DFT results

Compound; Case; Theory; Remark; Shortest distance from the molecule's Hf to an inhibitor's H [Å]; Vertical distance of the precursor's Hf above the undisturbed layer's highest heavy atom [Å]; Total Bader charge of the adsorbed molecule [e]
clean W(110); "tetrakis(dimethylamido)hafnium adsorbed on a full inhibitor layer of phenol (bound by phenol → C6H5O* + ½ H2; 2.7 per nm²), surface cell area 1.48 nm²"; r2SCAN+rVV10; -; 3.11; 1.3; 0.02
bare Ru(0001); "HfCl4 adsorbed on a full inhibitor layer of (dimethylamino)dimethyl(octyl)silane (bound by SiMe2(nOct)(NMe2) → SiC12H28N* + ½ H2; 1.9 per nm²), 1.57 nm² cell"; r2SCAN+rVV10; "it binds more strongly between the inhibitors; the inhibitors move aside, over an unknown barrier"; 2.92; -2.6; -0.01
clean Cu(111); "HfCl4 adsorbed on a full inhibitor layer of butanoic acid (bound by nPrCOOH → C4H7O2* + ½ H2; 6.1 per nm²), less one molecule per cell,, surface cell area 1.48 nm²"; r2SCAN+rVV10; it binds more strongly between the inhibitors; 2.93; 2.7; 0.00
hydroxylated (0001) surface of wurtzite ZnO with 5.6 bridging OH groups per nm²; "HfCl4 adsorbed on a full inhibitor layer of (dimethylamino)trimethylsilane (bound by SiMe3(NMe2) + H* → SiC3H9* + C2H7N; 2.8 per nm²), surface cell area 1.44 nm²"; r2SCAN+rVV10; "it binds more strongly between the inhibitors; the polar slab has an unscreened field"; 3.02; 3.5; 0.00